Calculated properties

| Compound | Symmetry | Case | Functional | Surface energy [J m-2] |
|---|---|---|---|---|
| GeOZr₃ | Cmcm, #63 | (1 1 0) face, film 13.4 angstroms in thickness | GGA-PBEsol | 2.0 |